AgPdSn (Imm2)
functional: PET-OMat-S (machine-learned potential)
minimum optical phonon frequency ω_min at the Γ point (imaginary modes negative): 102.1 cm⁻¹